Cd4MgHgSe4Te2 (Pmn2_1, no. 31) (2/2 SL) was studied in HSE06, where its mean distance from Mg to its 4 nearest neighbours equals 2.690 Å.